Task: estimate the PBE0-D3(BJ)/SMD//B3LYP-D4 result for the aqueous cleavage of the In-O bond of In(OH)2(H2O)-OIn(OH)2(H2O) (a cluster model of In2O3) by two HF (3 further explicit waters, etchant at 1 mol/L, its parts already together, a path on which the metal first binds the new group) (remark: this method missed its lab check; includes the metal's uptake of water; the metal may hold too few waters; forms with a further bridge, which can be much lower, were left out).
Answer: Gibbs energy of the reactant complex relative to the separated reactants (25 °C) -72.0 kJ/mol, Gibbs energy of the first transition state relative to the separated reactants (In-F forms and H transfer, 25 °C) -50.3 kJ/mol, Gibbs energy of the intermediate relative to the separated reactants (with the bond whole and a new group other than water on the metal, 25 °C) -93.1 kJ/mol, Gibbs energy of the second transition state relative to the separated reactants (In-O breaks, 25 °C) -59.7 kJ/mol and Gibbs energy of the product complex relative to the separated reactants (25 °C) -77.6 kJ/mol

Task: estimate the HSE06 on r2SCAN geometries result for an H atom (of a hydroxyl; nearest O at 0.975 and 2.35 Å; its O has Zn at 1.97 Å (which has 4 O), In at 2.12 Å (4 O), In at 2.49 Å (6 O)) at interstitial H (charge +1; as a hydroxyl; nearest metals Zn at 2.4 Å, In at 2.6 Å, In at 2.9 Å, In at 3.1 Å and Ga at 3.2 Å) in amorphous InGaZnO4 of low density (5.24 g/cm³) (remark: such values missed their lab check, which had only other elements; a learned potential made the glass).
Answer: quadrupole coupling C_Q of ²H 0.273 MHz and field-gradient asymmetry η 0.03